First-principles data

tetragonal (P42/nmc) Hf0.25Zr0.75O2 with Sr on 6.25% of the cation sites and compensating vacancies on 3.12% of the O sites, stress-free, one quasi-random Zr23Hf7Sr2O62 cell by r2SCAN+rVV10 (remark: the tetragonal cell is distorted, and is tetragonal only on average; nearer to cubic than to tetragonal) → V/N_cation 33.88 Å3
a-InZnO (In:Zn = 1:5), random atom, defect-free by LAK ΔSCF on r2SCAN geometries (remark: not checked against measurements; a learned potential made the glass) → In 3d ⟨ΔEb⟩ over 12 sites (zero at the mean In binding energy of the film without defects) -0.19 eV, minimum ΔEB(In 3d) over 12 sites, referenced to the mean for In in the defect-free film -0.57 eV, In 3d BE shift vs. the defect-free film's In mean (highest of 12 sites) 0.34 eV, In 3d binding energy shift scatter (1σ, 12 sites) 0.28 eV, In 3d ⟨ΔEb⟩ over the 4 sites with bonds to 5 O (zero at the mean In binding energy of the film without defects) -0.24 eV, In 3d ⟨ΔEb⟩ over the 6 sites with bonds to 6 O (zero at the mean In binding energy of the film without defects) -0.31 eV
C on O's site with added H near the interface of amorphous SiO2 on β-Ga2O3(-201), 3.2 Å on the β-Ga2O3 side of interface 1 by hybrid DFT (HSE06) (remark: one site in one model; a metastable level; includes a wider rearrangement of the stack; this method missed its lab check) → thermodynamic transition level ε(+4/+3) relative to the β-Ga2O3 VBM 1.26 eV, thermodynamic transition level ε(+3/+2) relative to the β-Ga2O3 VBM 3.64 eV
HCOO adsorbed on Mo(110) precovered with 2.3 (EtCp) per nm², 1.75 nm² cell by rev-vdW-DF2 (remark: this method missed its lab check on clean surfaces) → formation energy referenced to gas-phase H2O, CH4 and H2 -0.09 eV
diffusion of subsurface F toward the Sc-terminated ScSi(010) surface, axes c < a < b, weakest-bound atom of a 5.2 F atoms/nm² adlayer (3 per cell), others kept on the surface, from its most stable site 2.15–4.3 Å deep to its most stable site within 2.15 Å below the surface by rev-vdW-DF2 (remark: not checked against measurements; not the effective barrier, as the route passes a lower minimum that would trap the atom) → ETS − EIS without zero-point energy 1.72 eV
an O vacancy with added H near the interface of amorphous Al2O3 on ZnO(11-20), 0.5 Å into the ZnO from interface 1 by HISS (remark: one site in one model; shallow levels aren't counted; the passivant doesn't stay bonded at the defect; its depth differs with its charge) → preferred charge state in the p-type limit (Fermi level at the ZnO VBM) 3 e, lowest-energy charge state with the Fermi level at the ZnO CBM 1 e
glassy GeSe2, one CO2 molecule, most favorable site in one cell, center to nearest glass atom 1.73 Å before insertion, shortest contact after insertion 3.04 Å for O–Se, no thermal motion by r2SCAN+rVV10 (remark: a learned potential made the glass; counted from a lower form of the glass) → highest harmonic frequency of the guest (host atoms fixed) 2390 cm-1, rigid-host harmonic frequency ω of guest mode 2 (in descending order of frequency) 1350 cm-1, 3rd largest harmonic wavenumber of the guest species with the host immobilized 630 cm-1, harmonic vibrational frequency of the guest's 4th highest mode with the glass atoms frozen 600 cm-1, harmonic vibrational frequency of the guest's 5th highest mode with the glass atoms frozen 130 cm-1, harmonic vibrational frequency of the guest's 6th highest mode with the glass atoms frozen 100 cm-1
clean AlN(11-20) surface, reaction GeH4(g) → GeH3* + H* (dissociative adsorption; GeH3 goes to the N atom and H to the Al atom) at two bonded surface atoms (bare Al and bare N), cell area 1.07 nm² by rev-vdW-DF2//r2SCAN+rVV10 (remark: not checked against measurements) → reactant adsorption energy (negative if bound) -0.55 eV, product energy relative to the isolated reactants -1.07 eV, reaction energy referenced to the separated reactants, for the most favorable site found -1.51 eV
Si vacancy near the Si4O5N2/Si(001) interface, 0.6 Å on the Si side of interface 2, site with 2 O and 2 Si bonded neighbours by hybrid DFT (HSE06) (remark: one site in one model; one charge is only metastable; includes a wider rearrangement of the stack; the carrier is trapped on other atoms nearby; this method missed its lab check; includes rebonding) → vertical charge transition level above the Si VBM (charge +1 → 0) 0.74 eV, E(q = 0, geometry of q = +1) − E(q = 0, relaxed geometry) 1.24 eV, ΔQ (+1/0) 20.7 amu^½ Å
H3PO4-assisted hydrolysis of the Si–N bond in the silicon nitride cluster model SiF3-NHSiF3 in aqueous solution, 3 extra explicit H2O, [etchant] = 1 M, associative pathway by ωB97M-V/SMD//B3LYP-D4 (remark: this method missed its lab check; no saddle was found, so a constrained structure stands in for it) → activation free energy from the separated reactants to the first transition state (Si–O bond formation) at 25 °C 28.1 kJ/mol
amorphous In-Ga-Zn-O (In:Ga:Zn = 1:4:1), O atom (neighbours Ga at 1.83 Å (which has 4 O), Ga at 1.99 Å (5 O), Zn at 2.09 Å (4 O); 3.23 Å from the defect) at an O vacancy (charge 0; the missing O was bonded to 2 Ga and 1 Zn; nearest metals Zn at 1.3 Å, Ga at 1.5 Å, Ga at 2.9 Å, Ga at 3.2 Å and Ga at 3.3 Å) by LAK on r2SCAN geometries (remark: such values missed their lab check; a learned potential made the glass) → ¹⁷O NMR quadrupolar coupling parameter C_Q 3.59 MHz, asymmetry parameter η of the electric field gradient tensor 0.76
non-crystalline InGaZnO4, metal atom (of those within 4 Å) whose 1s level changes most at an O vacancy (charge +2) by LAK on r2SCAN geometries (remark: such values missed their lab check, which had only other elements; a learned potential made the glass; some sites include a lasting rearrangement of the glass) → mean magnitude of the ¹¹⁵In quadrupolar coupling constant C_Q over 24 sites where that atom is In 250 MHz, ¹¹⁵In quadrupole coupling e²qQ/h (C_Q), smallest magnitude among 24 sites occupied by In 139 MHz, largest absolute ¹¹⁵In quadrupole coupling constant C_Q among 24 sites where the atom is In 389 MHz, 1σ width of the distribution of indium-115 quadrupolar coupling (C_Q) magnitudes over 24 In sites 81 MHz, mean magnitude of the ¹¹⁵In quadrupolar coupling constant C_Q over the 9 sites coordinated by 4 O 284 MHz, mean magnitude of the ¹¹⁵In quadrupolar coupling constant C_Q over the 15 sites coordinated by 5 O 230 MHz